Simulation summary

MS1 predicts that V_S^× in rhombohedral Sc2SbS (R3m) (28-atom simulation cell) has an electronic density of states near the Fermi level (within about 0.4 eV) of 0.602 states/eV per atom.